Calculated properties

Crystal	Space group	Theory	Average volume per atom [A^3/atom]
Y2SiBr2	R-3m	r2SCAN+rVV10	28.5
tetragonal Hf4AlGe7	No. 119	DFT (r2SCAN)	17.6
tetragonal CaPt2Si2	No. 139	DFT (r2SCAN)	18.0
cubic Na8SiSb4	No. 227	r2SCAN+rVV10	29.1
tetragonal ordered Ag3Ga0.5Al0.5	No. 123	DFT (r2SCAN)	16.8
tetragonal NaBa4Sb3O	No. 140	r2SCAN+rVV10	34.6
orthorhombic CsPbMoF6	No. 74	r2SCAN+U	19.2
trigonal Ba3Ho2WO9	No. 164	DFT (r2SCAN)	15.4